Computed values

- Sn$_4$GeTe$_5$ (I4, no. 79), (1 0 0) facet, 9.8 Å film: DFT-HSE06 calculated E$_g$ 1.11 eV
- intermetallic FeCo$_3$ (R$\bar{3}$m, no. 166), (11$\bar{2}$0) facet, 3.7 Å film: HISS calculated E$_g$ 0.00 eV